| Compound | System | Theory | Remark | Al 2p core-level shift relative to the perfect crystal [eV] |
|---|---|---|---|---|
| sapphire (Al2O3) | C–H defect pair (C_O–H_i), charge +1, atom: Al with 5 O at 1.83 to 2.01 Å, 1 H at 1.89 Å and 1 C at 2.10 Å, 1.9 Å from the defect | HSE06 ΔSCF on r²SCAN geometries | such values missed their lab check, which had only other elements | 0.14 |